DFT results

Cs4Sr4P2BiAs (I4mm) / HSE06 (remark: doubtful: it includes the strain energy of another functional's geometry) / energy of mixing from Cs2Sr2PAs and Cs2Sr2PBi in the P4mm structure 2.202 meV/atom